First-principles data

When AgCrS2 (silver chromium disulfide) [No. 12] (biaxial ε∥ = +1.2%, (001) plane) is calculated with GGA-PBEsol, the lattice constant a is 14.94 Å, the lattice constant b is 3.475 Å, the lattice constant c is 5.695 Å, the density is 5.113 g/cm³, the mean distance to the nearest neighbour is 2.354 Å and the shortest distance from S to its first shell of neighbours is 2.351 Å. When In2Ga2AlAs5 (indium gallium aluminum arsenide) [No. 44] (biaxial ε∥ = +3.6%, (001) plane) is calculated with GGA-PBEsol, the lattice constant a is 4.271 Å, the lattice constant b is 4.275 Å, the lattice constant c is 28.11 Å, the density is 4.987 g/cm³, the mean distance to the nearest neighbour is 2.532 Å and the shortest distance from As to its first shell of neighbours is 2.500 Å.